{"formula": "wurtzite GaN", "sg": "P63mc", "case": "Mn on Ga's site next to S on N's site, charge +1, spin 2, about Cs symmetry, nucleus: Ga with 4 N at 1.92 to 1.97 Å, 2.87 Å from the atom with the most spin, mean of 2 alike", "xc": "HSE06", "⁶⁹Ga quadrupole coupling constant [MHz]": -11.9, "asymmetry parameter η": 0.82, "atomic spin population (Voronoi partitioning) [electrons]": 0.007, "site-projected net spin of s character (PAW sphere) [electrons]": 0.002, "spin-up minus spin-down p occupation in the atom's PAW sphere [electrons]": 0.002, "d contribution to the site's PAW-sphere spin magnetisation [electrons]": 0.002}